Computed values

HfZrPd2 (Pmmm), on the lattice of HfZrAu2 by PBEsol+SOC -> electronic density of states near the Fermi level (within about 0.2 eV) 1.012 states/eV per atom, average Fermi velocity 4.210 10⁵ m/s
Mn3Ni2 (P4/mmm) by OFR2 (remark: doubtful) -> electronic density of states near the Fermi level (within about 0.2 eV) 0.637 states/eV per atom, near-EF spin polarization -5.00 %, largest local magnetic moment (spin contribution) 3.582 Bohr magnetons
tristrontium dinitride (No. 164) by HSE06 -> electronic density of states near the Fermi level (within about 0.2 eV) 0.498 states/eV per atom
manganese ditelluride (No. 164) by rVV10+SOC -> electronic density of states near the Fermi level (within about 0.2 eV) 0.595 states/eV per atom, largest local magnetic moment (spin contribution) 3.225 Bohr magnetons, highest atom-resolved orbital moment mL in absolute value 0.077 Bohr magnetons [expt.: MnTe2 (cubic, Pa-3): ordered moment 5 μB (for Mn, 4.2 K)]
Zr2N (zirconium nitride) (No. 136), on the lattice of Ti2N by LDA -> electronic density of states near the Fermi level (within about 0.2 eV) 0.499 states/eV per atom
TiPd2Sb (P4/mmm) by LDA -> electronic density of states near the Fermi level (within about 0.2 eV) 0.641 states/eV per atom, average Fermi velocity 3.074 10⁵ m/s
VMn3Sn2C2 (vanadium manganese tin carbide) (No. 156), on the lattice of VMn3Ga2C2 by HSE06 -> electronic density of states near the Fermi level (within about 0.2 eV) 0.310 states/eV per atom, near-EF spin polarization -8.30 %, largest local magnetic moment (spin contribution) 3.243 Bohr magnetons
BePbGe2P4 (No. 82), on the lattice of BeCdGe2P4 by r²SCAN -> electronic density of states near the Fermi level (within about 0.2 eV) 0.456 states/eV per atom
TiCr5 intermetallic (No. 12) by r²SCAN -> electronic density of states near the Fermi level (within about 0.2 eV) 0.626 states/eV per atom
Si3Al5 (No. 65), on the lattice of Ga3Al5 by PBEsol -> electronic density of states near the Fermi level (within about 0.2 eV) 0.436 states/eV per atom
ditantalum silicide (No. 140), +2.4% uniaxial strain along [100] by r²SCAN -> electronic density of states near the Fermi level (within about 0.2 eV) 0.495 states/eV per atom, strain energy 7.100 meV atom⁻¹, σ (uniaxial, tension positive) 5.940 GPa
Sr2PtAl intermetallic (No. 38) by r²SCAN -> electronic density of states near the Fermi level (within about 0.2 eV) 0.620 states/eV per atom, average Fermi velocity 4.458 10⁵ m/s, orientationally averaged unscreened plasma frequency 3.671 eV, direction-averaged ρλ 19.98 10⁻¹⁶ Ω m²